Simulation summary

crystal & space group & functional & remark & formation enthalpy [eV/atom] \\
\hline
Ca3La6BC2Pb3 & C2/m & optB88-vdW & doubtful: it includes the strain energy of another functional's geometry & -0.44 \\
Ir$_{6}$Ge$_{2}$Si & #189 & rMS-RPBEl & - & -0.08 \\
VSn$_{4}$Se$_{10}$ & #164 & LDA & doubtful: it includes the strain energy of another functional's geometry & -0.31 \\
NaAg$_{3}$TiTe$_{4}$ & #215 & SevenNet-l3i5 (machine-learned potential) & - & -0.49 \\